Relaxed structures from a DFT study of the gas-phase ligand exchange Si(OCH3)4 + SiH3N(CH3)2 → Si(N(CH3)2)(OCH3)3 + SiH3OCH3

They can include metastable forms and fragments. Learned potentials proposed many of the starting structures.

An intermediate (6 C, 21 H, 1 N, 4 O and 2 Si atoms, singlet), relaxed in ωB97X-D3(BJ):
34
pbc="F F F"
C 0.425 -3.002 0.366
H -0.491 -3.039 0.975
H 0.233 -3.528 -0.585
H 1.23 -3.536 0.896
O 0.852 -1.675 0.138
Si -0.117 -0.378 -0.223
O -0.486 0.014 -1.784
C 0.315 0.637 -2.762
H 1.174 0.008 -3.048
H -0.304 0.798 -3.659
H 0.696 1.613 -2.42
O 1.434 0.631 -0.206
C 2.73 0.319 -0.674
H 3.066 1.087 -1.391
H 3.434 0.288 0.173
H 2.719 -0.665 -1.16
O -1.624 -1.061 0.128
C -2.394 -1.783 -0.803
H -1.782 -2.455 -1.431
H -3.129 -2.398 -0.258
H -2.936 -1.104 -1.484
C -0.472 0.355 2.424
H -0.531 1.158 3.175
H 0.447 -0.226 2.587
H -1.339 -0.313 2.512
N -0.445 0.95 1.066
C -1.692 1.705 0.821
H -1.697 2.073 -0.213
H -2.555 1.043 0.966
H -1.741 2.561 1.512
Si 1.061 2.08 0.943
H 1.08 3.029 -0.206
H 0.473 3 2.005
H 2.366 1.812 1.619
